Computed values

- Os2AcSi2 [#139]: r²SCAN imaginary dielectric function ε2 (interband only) at 0.5 eV 14, imaginary dielectric function ε2 (interband only) at 0.75 eV 26, imaginary dielectric function ε2 (interband only) at 1 eV 27, imaginary dielectric function ε2 (interband only) at 1.25 eV 17, imaginary dielectric function ε2 (interband only) at 1.5 eV 9.9, imaginary dielectric function ε2 (interband only) at 2 eV 9.0
- Sc2Ge [#62]: r²SCAN ΔEf -0.7 eV per atom